Formula & Symmetry & Method & Result \\
\hline
RbThReN4 & P21/m & r2SCAN shifted to the HSE06 gap & refractive index at long wavelengths 2.23; electronic permittivity 4.97; refractive index at 589 nm 2.34; birefringence at long wavelengths 0.314; birefringence at 589 nm 0.385; Abbe number 14 \\
BaCaZnTe3 & Cmcm & r2SCAN+rVV10 & electron density of states mass 0.45 m_e; effective density of conduction states at 300 K 7.6e+18 per cm³; distance to the next conduction band 0.26 eV; hole mass 0.59 m_e; hole density of states mass 0.70 m_e; effective density of valence states at 300 K 1.5e+19 per cm³ \\
LuTa$_7$O$_{19}$ & P-6c2 & r²SCAN & bulk modulus 202 GPa \\
K$_3$Ba$_2$NpS$_6$ & C2/m & r2SCAN+rVV10 & electron density of states mass 8.5 m_e; effective density of conduction states at 300 K 6.3e+20 per cm³; distance to the next conduction band of its spin 0.00 eV; hole mass 11 m_e; hole density of states mass 8.4 m_e; effective density of valence states at 300 K 6.2e+20 per cm³ \\